First-principles data

formula  symmetry  case  theory  remark  result
zinc-blende SZn  F4̄3m  N_S, Δμi = 0 for all elements, relative to the elemental phases  HSE06 hybrid DFT  not converged with the cell's size; a lower state may be missing; not checked against measurements  formation energy with Fermi level at valence band top (charge 0) 4.12 eV
monoclinic O₂Zr  -  As_O, Wyckoff position 4e, coordinated by 3 Zr and 1 O at 2.21 Å on average, Δμi = 0 for all elements (elemental references)  HSE06 hybrid DFT  an unsure finite-size correction; not checked against measurements  formation energy with Fermi level at valence band top (charge +7) -7.46 eV
GaInO₄Zn  R3m  Ca_In, Δμi = 0 for all elements, relative to the elemental phases  HSE06 hybrid DFT  not checked against measurements  formation energy with Fermi level at valence band top (charge +1) -0.82 eV; formation energy with Fermi level at valence band top (charge -1) 0.17 eV
beta-Ga₂O₃  C2/m  Clᵢ, Δμi = 0 for all elements, relative to the elemental phases  HSE06 hybrid DFT  a lower state may be missing; not checked against measurements  formation energy with Fermi level at valence band top (charge +3) 0.90 eV
Ge4Se3S  P-1  Ag on Ge's site, an ordered alloy, on the 2i site with 1 S + 2 Se neighbours at a mean 2.53 Å, in the growth that favours it most, with chemical potentials relative to the elements of 0 eV for Ag and 0 eV for Ge  r2SCAN+rVV10 with HSE06 band edges  not checked against measurements  formation energy with Fermi level at valence band top (charge -1) 1.00 eV; formation energy with Fermi level in mid gap 0.27 eV
AlAs₄In₃  P4̄3m  Ag_Al, ordered alloy, under the most favorable growth conditions for the defect, Δμ_Ag = 0 eV and Δμ_Al = -1.22 eV relative to the elemental phases  r2SCAN+rVV10 with HSE06 band edges  not checked against measurements  formation energy with Fermi level at valence band top (charge -1) 2.23 eV; formation energy with Fermi level at valence band top (charge -2) 2.81 eV; formation energy with Fermi level in mid gap 1.71 eV
tellurantimony (Sb₂Te₃)  -  Feᵢ, best-case growth conditions for incorporation, μ_Fe = 0 eV with the elemental standard state as zero  r2SCAN+rVV10 with HSE06 band edges  an unsure finite-size correction; a lower state may be missing; not checked against measurements  formation energy with Fermi level at valence band top (charge +2) 1.07 eV; formation energy with Fermi level at valence band top (charge +1) 1.17 eV; formation energy with Fermi level at valence band top (charge 0) 1.53 eV; formation energy with Fermi level in mid gap 1.39 eV
wurtzite CdS  P63mc  interstitial Au, in the growth that favours it most, with chemical potentials relative to the elements of 0 eV for Au  r2SCAN+rVV10 with HSE06 band edges + a hydrogenic model with r2SCAN's band mass  a lower state may be missing; not checked against measurements  formation energy with Fermi level at valence band top (charge 0) 2.21 eV
MgSe₂Zn  P4̄m2  P_Zn, ordered alloy, under the most favorable growth conditions for the defect, Δμ_P = 0 eV and Δμ_Zn = -1.31 eV relative to the elemental phases  r2SCAN+rVV10 with HSE06 band edges  an unsure finite-size correction; not checked against measurements  formation energy with Fermi level at valence band top (charge +3) -0.06 eV; formation energy with Fermi level at valence band top (charge -3) 10.88 eV
zinc-blende GaP  F4̄3m  Crᵢ, best-case growth conditions for incorporation, μ_Cr = -0.19 eV with the elemental standard state as zero  r2SCAN with HSE06 band edges  a lower state may be missing; not checked against measurements  formation energy with Fermi level at valence band top (charge +2) 1.02 eV; formation energy with Fermi level at valence band top (charge +1) 1.15 eV; formation energy with Fermi level at valence band top (charge 0) 3.15 eV; formation energy with Fermi level at valence band top (charge -1) 5.40 eV; formation energy with Fermi level in mid gap 2.28 eV
Al₃N₄Y  Cm  Re_Al, ordered alloy, lattice site 2a, coordination shell N ×4 at avg. 1.96 Å, best-case growth for forming this defect, Δμ(Re) = 0 eV, Δμ(Al) = -2.23 eV w.r.t. the pure elements  r2SCAN with HSE06 band edges  the host itself is unstable; the chemical potentials are unsure; an unsure finite-size correction; not checked against measurements  formation energy with Fermi level at valence band top (charge +4) -3.46 eV; formation energy with Fermi level at valence band top (charge +3) -2.68 eV
cristobalite-like GeSe₂  I4̄2d  Sr_Ge, at the chemical-potential limit giving the lowest formation energy, Δμ(Sr) = -4.87 eV, Δμ(Ge) = -0.9 eV (elemental references)  r2SCAN+rVV10 with HSE06 band edges  not converged with the cell's size; not checked against measurements  formation energy with Fermi level at valence band top (charge +2) 1.71 eV; formation energy with Fermi level at valence band top (charge +1) 2.06 eV; formation energy with Fermi level at valence band top (charge 0) 2.54 eV; formation energy with Fermi level at valence band top (charge -2) 5.10 eV; formation energy with Fermi level in mid gap 2.54 eV
MgSe₄Zn₃  P4̄3m  S_Se, ordered alloy, under the most favorable growth conditions for the defect, Δμ_S = -0.44 eV and Δμ_Se = -0.04 eV relative to the elemental phases  r2SCAN with HSE06 band edges  not checked against measurements  formation energy with Fermi level at valence band top (charge +2) 1.15 eV; formation energy with Fermi level at valence band top (charge 0) 0.17 eV; formation energy with Fermi level in mid gap 0.17 eV
GeSi₃  P4̄m2  Zr_Ge, ordered alloy, under the most favorable growth conditions for the defect, Δμ_Zr = -1.99 eV and Δμ_Ge = 0 eV relative to the elemental phases  r2SCAN with HSE06 band edges  not checked against measurements  formation energy with Fermi level at valence band top (charge -1) 5.48 eV
sapphire (Al₂O₃)  -  C_O, at the chemical-potential limit giving the lowest formation energy, Δμ(C) = 0 eV, Δμ(O) = -5.24 eV (elemental references)  r2SCAN with HSE06 band edges  an unsure finite-size correction; not checked against measurements  formation energy with Fermi level at valence band top (charge +6) -7.12 eV; formation energy with Fermi level at valence band top (charge +5) -7.06 eV
tetragonal perovskite BaO₃Ti  -  Ag_Ti, at the chemical-potential limit giving the lowest formation energy, Δμ(Ag) = 0 eV, Δμ(Ti) = -8.88 eV (elemental references)  r2SCAN with HSE06 band edges  the perfect host is probably unstable at 0 K; not checked against measurements  formation energy with Fermi level at valence band top (charge +1) 1.86 eV; formation energy with Fermi level at valence band top (charge 0) 2.53 eV; formation energy with Fermi level at valence band top (charge -1) 3.39 eV; formation energy with Fermi level at valence band top (charge -2) 4.71 eV; formation energy with Fermi level at valence band top (charge -3) 6.68 eV; formation energy with Fermi level in mid gap 1.40 eV
MgO₂Zn  Pmc2₁  Ag_Zn, ordered alloy, under the most favorable growth conditions for the defect, Δμ_Ag = 0 eV and Δμ_Zn = -2.18 eV relative to the elemental phases  r2SCAN with HSE06 band edges  the host itself is unstable; the chemical potentials are unsure; not checked against measurements  formation energy with Fermi level at valence band top (charge +1) 1.13 eV; formation energy with Fermi level at valence band top (charge 0) 2.14 eV; formation energy with Fermi level at valence band top (charge -1) 4.12 eV; formation energy with Fermi level in mid gap 2.14 eV
CdI2-type HfS₂  -  B_S, at the chemical-potential limit giving the lowest formation energy, Δμ(B) = -0.16 eV, Δμ(S) = -1.23 eV (elemental references)  r2SCAN+rVV10 with HSE06 band edges  not converged with the cell's size; an unsure finite-size correction; not checked against measurements  formation energy with Fermi level at valence band top (charge +5) -0.49 eV
InAl3P4  P-43m  Sr on In's site, an ordered alloy, in the growth that favours it most, with chemical potentials relative to the elements of -2.39 eV for Sr and -0.52 eV for In  r2SCAN with HSE06 band edges + a polaron self-interaction correction  not checked against measurements  formation energy with Fermi level at valence band top (charge 0) 3.20 eV
O₃W  P2₁/c  Mn_W, Δμi = 0 for all elements, relative to the elemental phases  HSE06 hybrid DFT  an unsure finite-size correction; a hybrid suits this metal reservoir poorly; not checked against measurements  formation energy with Fermi level at valence band top (charge -5) 16.13 eV
monoclinic HfO₂  P2₁/c  As_O, at the 4e position with 3 Hf and 1 O nearest neighbours, average bond length 2.19 Å, under the growth conditions giving the lowest formation energy, Δμ(As) = -0.22 eV, Δμ(O) = -4.67 eV vs. the elemental references  r2SCAN with HSE06 band edges  not checked against measurements  formation energy with Fermi level at valence band top (charge -2) 14.12 eV
cubic AsB  F4̄3m  Agᵢ, best-case growth conditions for incorporation, μ_Ag = 0 eV with the elemental standard state as zero  r2SCAN with HSE06 band edges  a lower state may be missing; not checked against measurements  formation energy with Fermi level at valence band top (charge +1) 5.58 eV; formation energy with Fermi level in mid gap 6.50 eV
2H-MoSe₂  P6₃/mmc  Be_Mo, at the chemical-potential limit giving the lowest formation energy, Δμ(Be) = -1.88 eV, Δμ(Mo) = -2.27 eV (elemental references)  r2SCAN+rVV10 with HSE06 band edges  not checked against measurements  formation energy with Fermi level at valence band top (charge 0) 3.92 eV; formation energy with Fermi level at valence band top (charge -1) 4.20 eV; formation energy with Fermi level at valence band top (charge -2) 5.22 eV; formation energy with Fermi level in mid gap 3.51 eV
zinc-blende GeSi  -  Ca_Ge, at the chemical-potential limit giving the lowest formation energy, Δμ(Ca) = -1.65 eV, Δμ(Ge) = 0 eV (elemental references)  r2SCAN with HSE06 band edges  not converged with the cell's size; not checked against measurements  formation energy with Fermi level at valence band top (charge +2) 4.52 eV; formation energy with Fermi level at valence band top (charge +1) 4.42 eV